At the HSE06-D3(BJ)//r²SCAN+rVV10 with a ωB97M-V cluster correction level, the etch step (*Si)2SiCl2 → the surface without it + SiCl2(g) (SiCl2 leaving; once the site has reacted with 1 HCl) on H-terminated Si(100)-(2×1), one H per dimer atom (1.18 nm^2 surface supercell) (remark: r2SCAN+rVV10 missed its lab check on barriers; a spin crossing wasn't calculated; its electronic state is in doubt; the saddle may be that of another motion) shows a reaction barrier of 3.05 eV and a transition-state energy relative to the adsorbed products of 0.05 eV.